amorphous SiOCN with 11% H (modelled as Si40O40N18C10H14), one HF molecule, at one cell's bottleneck, centred 2.55 Å from the nearest atom of the undisturbed glass, closest contact H to O 2.33 Å / transition-state theory on r2SCAN+rVV10 (remark: not checked against measurements; the glass is a bond-switching model; may hold only below about 10^0 Pa; for the intact gas, which may also react with the glass; uncertain by an order of magnitude or more; a real film may be far more permeable) / log10 of the permeability in mol/(m s Pa) (that cell's, dilute gas, 25 °C): -7.7
amorphous carbon-doped silicon oxide (SiCOH) with a methyl/Si molar ratio of two thirds (represented by Si27C18O45H54), one Cl2 molecule / transition-state theory on rev-vdW-DF2 on r2SCAN+rVV10 geometries (remark: not checked against measurements; the glass is a bond-switching model; may hold only below about 10^5 Pa; for the intact gas, which may also react with the glass; uncertain by an order of magnitude or more; a real film may be far more permeable; in some cells a lower path may be missing, or the top is approximate, as no saddle converged, or what the saddle joins is unconfirmed) / log10 of the permeability in mol/(m s Pa) (dilute gas, 25 °C, median over 5 cells): -23.5
Si4O5N2 glass, one Cl2 molecule, at one cell's bottleneck, in a ring of 8 Si, 4 N and 4 O atoms, centred 1.91 Å from the nearest atom of the undisturbed glass, closest contact Cl to O 2.50 Å / transition-state theory on r2SCAN+rVV10 (remark: not checked against measurements; a learned potential made the glass; for the intact gas, which may also react with the glass; uncertain by an order of magnitude or more; a real film may be far more permeable) / log10 of the permeability in mol/(m s Pa) (that cell's, dilute gas, 25 °C): -91.1 / log10 of the permeability in mol/(m s Pa) (that cell's, dilute gas, 200 °C): -63.7 / log10 of the permeability in mol/(m s Pa) (that cell's, dilute gas, 400 °C): -49.7 / log10 of the permeability in mol/(m s Pa) (that cell's, dilute gas, 900 °C): -35.5
hydrogenated a-SiCN containing 39 atom % H (Si36N22C28H54 supercell), one HCl molecule / transition-state theory on r2SCAN+rVV10 (remark: not checked against measurements; the glass is a bond-switching model; for the intact gas, which may also react with the glass; uncertain by an order of magnitude or more; a real film may be far more permeable; in some cells what the saddle joins is unconfirmed, or the top is approximate, as no saddle converged, or the gas reacts beyond the saddle, or one of the path's saddles is unconfirmed, so the barrier may be too low) / log10 of the permeability in mol/(m s Pa) (dilute gas, 200 °C, median over 5 cells): -22.6 / log10 of the permeability in mol/(m s Pa) (dilute gas, 400 °C, median over 5 cells): -20.2
organosilicate glass (SiCOH) with one methyl group to each Si (modelled as Si22C22O33H66), one Xe atom / transition-state theory on r2SCAN+rVV10 (remark: not checked against measurements; the glass is a bond-switching model; uncertain by an order of magnitude or more; a real film may be far more permeable; in some cells what the saddle joins is unconfirmed, or the barrier is only a lower bound for its path, or one of the path's saddles is unconfirmed, so the barrier may be too low, or a lower path may be missing, or the top is approximate, as no saddle converged) / log10 of the permeability in mol/(m s Pa) (dilute gas, 25 °C, median over 5 cells): -21.7 / log10 of the permeability in mol/(m s Pa) (dilute gas, 200 °C, median over 5 cells): -18.9 / log10 of the permeability in mol/(m s Pa) (dilute gas, 400 °C, median over 5 cells): -17.4
AlN glass, one Ar atom / transition-state theory on r2SCAN+rVV10 (remark: not checked against measurements; a learned potential made the glass; uncertain by an order of magnitude or more; a real film may be far more permeable; in some cells a lower path may be missing, or one of the path's saddles is unconfirmed, so the barrier may be too low) / log10 of the permeability in mol/(m s Pa) (dilute gas, 25 °C, median over 5 cells): -139.5 / log10 of the permeability in mol/(m s Pa) (dilute gas, 200 °C, median over 5 cells): -93.2 / log10 of the permeability in mol/(m s Pa) (dilute gas, 400 °C, median over 5 cells): -69.8
densified form of amorphous SiO2, one Ar atom / transition-state theory on rev-vdW-DF2 on r2SCAN+rVV10 geometries (remark: not checked against measurements; the glass is a bond-switching model; uncertain by an order of magnitude or more; a real film may be far more permeable) / log10 of the permeability in mol/(m s Pa) (dilute gas, 25 °C, median over 5 cells): -53.4 / log10 of the permeability in mol/(m s Pa) (dilute gas, 200 °C, median over 5 cells): -38.9 / log10 of the permeability in mol/(m s Pa) (dilute gas, 400 °C, median over 5 cells): -31.6 / log10 of the permeability in mol/(m s Pa) (dilute gas, 900 °C, median over 5 cells): -24.2
amorphous organosilica (SiCOH) with a quarter of its siloxane linkages replaced by Si-CH2-Si (represented by Si32C16O48H32), one Xe atom, at one cell's bottleneck, in a ring of 10 Si, 3 C and 7 O atoms, centred 1.27 Å from the nearest atom of the undisturbed glass, closest contact Xe to H 2.57 Å / transition-state theory on r2SCAN+rVV10 (remark: not checked against measurements; the glass is a bond-switching model; uncertain by an order of magnitude or more; a real film may be far more permeable) / log10 of the permeability in mol/(m s Pa) (that cell's, dilute gas, 200 °C): -35.5 / log10 of the permeability in mol/(m s Pa) (that cell's, dilute gas, 400 °C): -29.2